Calculated properties

Task: estimate the HISS result for calcium at the platinum position (Ca_Pt) (site 3 of 3) in AlPt3 (space group P4/mbm, tetragonal) (1 in every 24 substituted) (remark: doubtful: a label or description may not fit the structure that was computed).
Answer: density of states within about 0.4 eV of the Fermi energy 0.340 states/eV per atom